First-principles data

When Ga1 Pt3 Sc4 (No. 160) is calculated with r2SCAN, the formation energy is -1.2 eV per atom.
When Ga2 Ge1 Se1 (No. 122) is calculated with rev-vdW-DF2, the formation energy is -0.3 eV per atom.
When Cu1 Fe3 Hf4 (No. 123) is calculated with r2SCAN, the formation energy is -0.1 eV per atom.
When Cu1 Ga3 Hf2 (No. 8) is calculated with r2SCAN, the formation energy is -0.5 eV per atom.
We ran r2SCAN on Ba6 Rh1 (No. 62) and found that its formation energy is -0.2 eV per atom.
When NiZn6 (Cmcm) is calculated with r2SCAN, the formation energy is -0.1 eV per atom.
When In1 Ir1 Zr1 (No. 189) is calculated with r2SCAN+rVV10, the formation energy is -0.7 eV per atom.
When Ga2GeTe (I-42d) is calculated with r2SCAN, the formation energy is -0.2 eV per atom.
When Mg4HgSe5 (P3m1) is calculated with r2SCAN+rVV10, the formation energy is -1.2 eV per atom.
We ran r2SCAN+rVV10 on sudburyite (PdSb) (No. 194) and found that its formation energy is -0.4 eV per atom.
We ran r2SCAN+rVV10 on Au1 Ge2 Zr1 (No. 123) and found that its formation energy is -0.4 eV per atom.
When N5 Sc4 Ta1 (No. 71) is calculated with r2SCAN+rVV10, the formation energy is -2.1 eV per atom.